Simulation summary

Crystal & Symmetry & Functional & Result \\
\hline
MgFeNpO6 & P-31c & r2SCAN+U & m$_{h}$* (ab plane) 5.4 m₀; hole eff. mass (c direction) 4.4 m₀ \\
Zn2SnGeP4 & I-4 & DFT-r2SCAN & m$_{h}$* (ab plane) 0.42 m₀; hole eff. mass (c direction) 0.40 m₀ \\
tetragonal LiAg$_{2}$AsSe$_{4}$ & No. 82 & r2SCAN+rVV10 & m$_{h}$* (ab plane) 1.0 m₀; hole eff. mass (c direction) 0.76 m₀ \\
orthorhombic Rb$_{2}$LiCaBr$_{5}$ & No. 36 & r2SCAN+rVV10 & a-axis hole effective mass 1.7 m₀; hole eff. mass (c direction) 12 m₀ \\
monoclinic NdY$_{2}$In$_{3}$Se$_{6}$ & No. 12 & r2SCAN+rVV10 & hole effective mass perpendicular to the ab plane 0.14 m₀; a-axis hole effective mass 0.36 m₀; hole effective mass along the b axis 0.36 m₀ \\
monoclinic Eu(CH$_{3}$ON)$_{2}$(HCO$_{2}$)$_{3}$ & No. 5 & DFT-r2SCAN & effective mass of holes at 23° to the ab-plane normal 4.8 m₀; hole effective mass along the b axis 23 m₀; effective hole mass m$_{h}$ parallel to [10$\bar{1}$] 28 m₀ \\
monoclinic NaCr$_{3}$O$_{8}$ & No. 12 & r2SCAN+U & hole effective mass along the b axis 6.3 m₀; m$_{h}$* (16° from a) 17 m₀ \\
trigonal GeSb$_{4}$Se$_{7}$ & No. 164 & r2SCAN+rVV10 & m$_{h}$* (ab plane) 0.22 m₀; hole eff. mass (c direction) 0.29 m₀ \\